Simulation summary

At the r²SCAN level, DyPdCu₄ (#216) shows a D_calc of 10.15 g/cm³, a decomposition energy ΔE_d (compound minus competing phases) of -30 meV/atom and a total DOS at the Fermi energy of 0.62 per eV per atom.

According to r²SCAN, GeRuIrTe₃ (#29) has a D_calc of 9.64 g/cm³, a decomposition energy ΔE_d (compound minus competing phases) of 119 meV/atom, a cohesion energy of 4.32 eV atom⁻¹ and a total DOS at the Fermi energy of 0.32 per eV per atom.

At the r²SCAN level, LaAgO3 (Pnma) shows a D_calc of 6.87 g/cm³, a decomposition energy ΔE_d (compound minus competing phases) of 58 meV/atom and a cohesion energy of 5.00 eV atom⁻¹.

At the r2SCAN+rVV10 level, HgBe₂Te₃ (#9) shows a D_calc of 6.44 g/cm³, a decomposition energy ΔE_d (compound minus competing phases) of 25 meV/atom and a cohesion energy of 3.01 eV atom⁻¹.

At the r²SCAN level, Li3Pd2H3 (P63/mmc) shows a D_calc of 4.50 g/cm³, a decomposition energy ΔE_d (compound minus competing phases) of 100 meV/atom, a cohesion energy of 2.84 eV atom⁻¹ and a total DOS at the Fermi energy of 0.16 per eV per atom.

According to r²SCAN, KIr₂P₂F (#139) has a D_calc of 6.04 g/cm³, a decomposition energy ΔE_d (compound minus competing phases) of 244 meV/atom, a cohesion energy of 4.96 eV atom⁻¹ and a total DOS at the Fermi energy of 0.16 per eV per atom.

At the r²SCAN level, ScCuSi (#62) shows a D_calc of 4.87 g/cm³, a decomposition energy ΔE_d (compound minus competing phases) of -42 meV/atom, a cohesion energy of 4.89 eV atom⁻¹ and a total DOS at the Fermi energy of 0.30 per eV per atom. When ScCuSi (Pnma) is measured, the density is 4.81 g/cm³ (TiNiSi type, X-ray density, X-ray diffraction).

At the r²SCAN level, Ba₈Zn₉Al₂Si₃₅ (#146) shows a D_calc of 3.91 g/cm³, a cohesion energy of 3.94 eV atom⁻¹ and a total DOS at the Fermi energy of 0.271 per eV per atom.